Simulation summary

compound & symmetry & case & theory & energy of substitution [eV] \\
\hline
SrAgO2 & P4/mmm & Au substituting for Ag, 1 in 8 & PBEsol & -0.01 \\